DFT results

Task: estimate the LAK on r2SCAN geometries result for an In atom (bonded to 6 O; 3.37 Å from the defect) at an O vacancy holding one H (charge -1; as H on metal; the missing O was bonded to 1 In, 1 Ga and 1 Zn; nearest metals Zn at 1.8 Å, In at 2.4 Å, Ga at 2.8 Å, In at 2.9 Å and Zn at 3.0 Å) in low-density non-crystalline InGaZnO4 (mass density 5.53 g/cm³) (remark: such values missed their lab check, which had only other elements; a learned potential made the glass; metals trap two of the electrons, and in HSE06 such forms are almost never as stable as charge +1; includes a lasting rearrangement of the glass).
Answer: C_Q (e²qQ/h) of ¹¹⁵In -158 MHz